1. rhombohedral IrNaF₆ (space group R3̄), +3% uniaxial deformation along [11̄00], cell otherwise fixed: DFT-HSE06 largest spin moment on one atom 1.400 μB
2. monoclinic Pd₂ZrCeSb₂ (space group C2/m), [112̄0] axis strained uniaxially by -3%: DFT-r2SCAN largest spin moment on one atom 0.975 μB
3. Fr2MnI2Cl4 (space group I4/mmm), +0.5% biaxial strain in the (001) plane: DFT-HSE06 largest spin moment on one atom 3.733 μB, energy relative to the unstrained cell -38.26 meV/atom, mean in-plane stress, positive in tension 0.138 GPa
4. trigonal WMnBaO₆ (space group P312), [112̄0] axis strained uniaxially by +1%: DFT-HSE06 largest spin moment on one atom 2.770 μB, energy relative to the unstrained cell 0.682 meV/atom, uniaxial stress, positive in tension 1.535 GPa
5. VInAsF6 (space group P3): DFT-r2SCAN largest spin moment on one atom 2.359 μB
6. monoclinic V₄I₃Br₅ (space group Cm): BEEF-vdW (remark: not the ground state) largest spin moment on one atom 2.712 μB, energy of mixing from VI2 and VBr2 in the P-3m1 structure 9.927 meV/atom
7. orthorhombic CuSiSO₂ (space group Pmc2₁), at a pressure of 2 GPa: r2SCAN+D3(BJ) (remark: doubtful: the k-mesh, or the interpolation on it, may be too coarse) largest spin moment on one atom 0.271 μB
8. Mn3ZnS2Te2 (space group Pm), +1.2% shear strain between [001] and [010]: DFT-r2SCAN largest spin moment on one atom 4.387 μB, energy relative to the unstrained cell 0.136 meV/atom, shear stress 0.148 GPa